First-principles data

| Crystal | Case | Method | Remark | Result |
|---|---|---|---|---|
| a Si dangling bond (backed by two C and one N) near the interface of nitrided SiO2 on 4H-SiC(11-20) | 0.6 Å into the 4H-SiC from interface 2, total charge 0, reaction: Si-H + H2O → Si-OH + H2 | r2SCAN + harmonic transition-state theory | one path at one site in one model; an end point may not be fully relaxed; only H's modes are counted; no tunnelling; not checked against measurements | hydrogen/deuterium rate ratio of the forward reaction at 125 °C 4.2; hydrogen/deuterium rate ratio of the forward reaction at 400 °C 2.6; kr,H/kr,D at 125 °C 1.4; kr,H/kr,D at 400 °C 1.7 |
| an N dangling bond (backed by two Si) near the interface of nitrided SiO2 on Si(110) | 0.3 Å into the amorphous SiO2 from interface 2, total charge +1, reaction: N-H → bare N + H in a nearby bond | r2SCAN + harmonic transition-state theory | one path at one site in one model; a carrier stays in the bands, so the reacting atoms have another charge; only H's modes are counted; no tunnelling; not checked against measurements | hydrogen/deuterium rate ratio of the forward reaction at 125 °C 4.7; hydrogen/deuterium rate ratio of the forward reaction at 400 °C 2.6; kr,H/kr,D at 125 °C 2.1; kr,H/kr,D at 400 °C 1.7 |
| a regular Si-O bond near the interface of amorphous SiO2 on amorphous InGaZnO4 | 0.1 Å into the amorphous InGaZnO4 from interface 2, total charge 0, reaction: Si-O + HF → Si-F + H-O | r2SCAN + harmonic transition-state theory | one path at one site in one model; may include a change elsewhere in the stack; only H's modes are counted, with one too many at the saddle; no tunnelling; not checked against measurements | hydrogen/deuterium rate ratio of the forward reaction at 125 °C 1.0; hydrogen/deuterium rate ratio of the forward reaction at 400 °C 1.0; kr,H/kr,D at 125 °C 1.3; kr,H/kr,D at 400 °C 1.2 |
| an As dangling bond (backed by one As, one Ga and one In) near the interface of Al2O3 on As-terminated In0.5Ga0.5As(001) | 1.4 Å into the In0.5Ga0.5As from interface 2, the lower As-terminated (001) face of In0.5Ga0.5As against Al2O3, total charge 0, reaction: As-H → bare As + H in a nearby bond | r2SCAN + harmonic transition-state theory | one path at one site in one model; the bonds that change differ from those named; the reactants have a lower arrangement; only H's modes are counted; no tunnelling; not checked against measurements | hydrogen/deuterium rate ratio of the forward reaction at 125 °C 2.2; hydrogen/deuterium rate ratio of the forward reaction at 400 °C 1.7 |
| germanium dangling bond with two Ge neighbors and one O neighbor, near the interface between Ge(001) and GeO2 | 0.9 Å into the Ge from interface 1, total charge +1, reaction: Ge-H + H on an anion → bare Ge + H2 | r2SCAN + harmonic transition-state theory | one path at one site in one model; the reactants have a lower arrangement; only H's modes are counted; no tunnelling; not checked against measurements | hydrogen/deuterium rate ratio of the forward reaction at 125 °C 3.4; hydrogen/deuterium rate ratio of the forward reaction at 400 °C 2.2 |
| near-interface regular Si-Si bond in Si4O5N2 on Si(001) | 1.0 Å into the Si from interface 1, total charge 0, reaction: Si-Si + H2O → Si-OH + H-Si | r2SCAN + harmonic transition-state theory | one path at one site in one model; only H's modes are counted; no tunnelling; not checked against measurements | hydrogen/deuterium rate ratio of the forward reaction at 125 °C 5.0; hydrogen/deuterium rate ratio of the forward reaction at 400 °C 2.8; kr,H/kr,D at 125 °C 2.0; kr,H/kr,D at 400 °C 1.6 |
| V_O near the a-Al2O3/bixbyite-In2O3(001) interface | 5.2 Å into the amorphous Al2O3 from interface 1, total charge +1, reaction: H in the O vacancy → the vacancy + H on a nearby anion | r2SCAN + harmonic transition-state theory | one path at one site in one model; may include a change elsewhere in the stack; only H's modes are counted; no tunnelling; not checked against measurements | hydrogen/deuterium rate ratio of the forward reaction at 125 °C 2.3; hydrogen/deuterium rate ratio of the forward reaction at 400 °C 1.8 |
| SiO2 on Si0.75Ge0.25(001) coherently strained to Si | Si dangling bond (backed by two Si and one Ge, a centre of the Pb family) near the interface, 0.9 Å into the Si0.75Ge0.25 from interface 1, total charge 0, reaction: Si• + H2O → Si-OH + H | r2SCAN + harmonic transition-state theory | one path at one site in one model; the released atom ends up bonded, not free; only H's modes are counted; no tunnelling; not checked against measurements | hydrogen/deuterium rate ratio of the forward reaction at 125 °C 6.0; hydrogen/deuterium rate ratio of the forward reaction at 400 °C 3.0 |
| a regular O atom near the interface of amorphous HfO2 on amorphous InGa3Zn2O8 | 2.0 Å into the amorphous HfO2 from interface 2, total charge +1, reaction: O-H → H on another O, sought towards the channel's middle | r2SCAN + harmonic transition-state theory | one path at one site in one model; only H's modes are counted; no tunnelling; not checked against measurements | hydrogen/deuterium rate ratio of the forward reaction at 125 °C 2.0; hydrogen/deuterium rate ratio of the forward reaction at 400 °C 1.6; kr,H/kr,D at 125 °C 3.5; kr,H/kr,D at 400 °C 2.3 |
| silicon dangling bond with two Si neighbors and one O neighbor, near the interface of a HfO2/SiO2 bilayer on Si(001) | 0.6 Å into the Si from interface 1, the upper (001) face of Si against SiO2, total charge 0, reaction: Si-H + H2O → Si-OH + H2 | r2SCAN + harmonic transition-state theory | one path at one site in one model; only H's modes are counted, with one too many at the saddle; no tunnelling; not checked against measurements | hydrogen/deuterium rate ratio of the forward reaction at 125 °C 1.0; hydrogen/deuterium rate ratio of the forward reaction at 400 °C 1.0 |
| a regular O atom near the interface of amorphous HfO2 on amorphous In2O3 | 3.0 Å into the amorphous HfO2 from interface 2, total charge +1, reaction: O-H → H on another O, sought towards the channel's middle | r2SCAN + harmonic transition-state theory | one path at one site in one model; only H's modes are counted; no tunnelling; not checked against measurements | hydrogen/deuterium rate ratio of the forward reaction at 125 °C 3.9; hydrogen/deuterium rate ratio of the forward reaction at 400 °C 2.4; kr,H/kr,D at 125 °C 3.7; kr,H/kr,D at 400 °C 2.4 |
| near-interface oxygen vacancy in a-Al2O3/a-InGaZnO4 | 6.4 Å into the amorphous InGaZnO4 from interface 1, total charge +1, reaction: H in the O vacancy → the vacancy + H on a nearby anion | r2SCAN + harmonic transition-state theory | one path at one site in one model; may include a change elsewhere in the stack; only H's modes are counted; no tunnelling; not checked against measurements | hydrogen/deuterium rate ratio of the forward reaction at 125 °C 2.1; hydrogen/deuterium rate ratio of the forward reaction at 400 °C 1.6 |
| near-interface oxygen vacancy in a-HfO2/a-InGaZnO4 | 2.4 Å into the amorphous InGaZnO4 from interface 1, total charge +2, reaction: H in the O vacancy + H on a nearby anion → the vacancy + H2 | r2SCAN + harmonic transition-state theory | one path at one site in one model; only H's modes are counted; no tunnelling; not checked against measurements | hydrogen/deuterium rate ratio of the forward reaction at 125 °C 3.0; hydrogen/deuterium rate ratio of the forward reaction at 400 °C 2.1; kr,H/kr,D at 125 °C 1.8; kr,H/kr,D at 400 °C 1.8 |
| N vacancy in the near-interface region of Si3N4 on polar-face GaN | 3.9 Å into the GaN from interface 1, the Ga face, (0001), of GaN against Si3N4, total charge +2, reaction: H in the N vacancy → the vacancy + H on a nearby anion | r2SCAN + harmonic transition-state theory | one path at one site in one model; a higher saddle may be missing; only H's modes are counted; no tunnelling; not checked against measurements | hydrogen/deuterium rate ratio of the forward reaction at 125 °C 1.3; hydrogen/deuterium rate ratio of the forward reaction at 400 °C 1.4 |